| crystal | space group | system | theory | result |
|---|---|---|---|---|
| spinel O4Sc2Zn | - | - | revM06 | theoretical minimum direct energy gap 6.926 eV |
| ordered Sr0.75Ca0.25RhSn | I4mm, tetragonal | - | DFT-PBEsol | E_f -0.64 eV atom⁻¹ |
| MgTiCuZn | F-43m | - | SevenNet-l3i5 (machine-learned potential) | longitudinal acoustic velocity (polycrystalline average) 5.115 km s⁻¹; isotropic aggregate VS 2.676 km s⁻¹; Debye temperature (elastic) 357.3 K |
| ordered In0.4Ga0.6P0.4As0.6 | Imm2, orthorhombic | biaxial ε∥ = -1%, (001) plane | PET-MAD-S 1.6 (machine-learned potential) | volume per atom 23.7 Å³ per atom |